Simulation summary

Q: What does DFT-r2SCAN give for orthorhombic Sc$_2$CoAuGa$_4$ (Amm2)?
A: The ħω_p is 3.62 eV, the rms electron group velocity at E$_F$ is 4.62 ×10⁵ m/s, the resistivity–mean free path product (ρλ) is 18.2 ×10⁻¹⁶ Ω m², the ħω_p,min is 2.69 eV, the highest plasma frequency ω$_p$ in any direction is 4.43 eV and the ρλ along the most favorable axis is 12.0 ×10⁻¹⁶ Ω m².

Task: estimate the r2SCAN+rVV10 result for monoclinic U$_2$O$_3$Cl$_4$ (C2/m).
Answer: m*$_e$ (∥ layers) 6.1 m_e, electron DOS mass m$_{de}$ 10 m_e, electron effective density of states (Nc) at 300 K 8.4e+20 cm^-3, energy of the next same-spin conduction band above the lowest conduction band 0.00 eV, m$_{dh}$* 34 m_e and effective density of states for holes at T = 300 K 5e+21 cm^-3

Q: What does r2SCAN+rVV10 give for monoclinic Cs$_2$SiOSe$_2$ (C2/m)?
A: The effective mass of holes in the b direction is 2.1 m_e, the m*$_h$ (3° off [10−1]) is 3.8 m_e and the m*$_h$ (22° off [101]) is 5.0 m_e.

Task: estimate the r2SCAN+rVV10 result for rhombohedral Ba$_3$La$_3$ScTe$_8$ (R-3m).
Answer: real part of the dielectric constant at a wavelength of 633 nm 5.6 and imaginary permittivity ε″ at 633 nm 0.96